Computed values

VRu<sub>2</sub> intermetallic in No. 62 by r²SCAN => magnetic moment 0.00 μ_B/atom